Calculated properties

MACE-MPA-0 (machine-learned potential) gives a neutral S vacancy ($\mathrm{V_{S}}$) (next to 1 Cd and 3 Hg) in Cd$_{5}$HgS$_{2}$Se$_{4}$ (P3m1) (relative to the pure elements, supercell of 36 atoms) an E$_{form}$ of 1.16 eV.
GGA-PBEsol gives a neutral In vacancy (next to 4 As) in InGaPAs (P3m1) (32-atom cell, from the pure elements) (remark: doubtful) an E$_{form}$ of 2.00 eV.
SevenNet-l3i5+D3(BJ) (machine-learned potential) gives a neutral Si interstitial in Si2GeO6 (C2) (36-atom cell, from the pure elements) an E$_{form}$ of 1.63 eV.
r2SCAN+rVV10 gives a neutral Fe vacancy in marcasite FeS2 (Pnnm) (48-atom cell, Fe-rich) (remark: doubtful: it includes the strain energy of another functional's geometry) an E$_{form}$ of 3.06 eV.
r2SCAN+rVV10 predicts that a neutral Cu vacancy ($\mathrm{V_{Cu}}$) in CoCuSi$_{4}$ (R$\bar{3}$m) (relative to the pure elements, supercell of 24 atoms) has an E$_{form}$ of 0.76 eV.
GGA-PBE gives a neutral Hf vacancy ($\mathrm{V_{Hf}}$) (site 2 of 2) in ordered Sn$_{0.5}$Ge$_{0.5}$HfO$_{4}$ (Cmm2) (relative to the pure elements, supercell of 24 atoms) (remark: doubtful) an E$_{form}$ of 16.03 eV.
r²SCAN gives a neutral Ge vacancy (next to 4 Si) in SnGeSi (P3m1) (24-atom cell, from the pure elements) an E$_{form}$ of 2.07 eV.
GGA-PBEsol predicts that neutral B in an interstitial position ($\mathrm{B_{i}}$) in CoNi$_{3}$Al$_{4}$ (Im$\bar{3}$m) (relative to the pure elements, supercell of 32 atoms) has an E$_{form}$ of 2.54 eV.